First-principles data

Q: What does r2SCAN with HSE06 band edges give for the O_i defect in orthorhombic Mg2GeO4 in #74?
A: The unpaired electrons (charge +1) is 1, the unpaired electrons (charge 0) is 0.00 and the unpaired electrons (charge -2) is 0.00.